First-principles data

| Compound | Symmetry | Case | Functional | Remark | Length of the most stretched Zn–O bond at 21% tensile strain [Å] | Length of the most stretched Zn–O bond at 24% tensile strain [Å] | Length of the most stretched Zn–O bond at 27% tensile strain [Å] |
|---|---|---|---|---|---|---|---|
| ZnO | No. 186 | wurtzite, uniaxial strain perpendicular to the (11-20) plane, in-plane lattice parameters fixed | DFT (r2SCAN) | past the first instability in r2SCAN | 2.226 | 2.281 | 2.341 |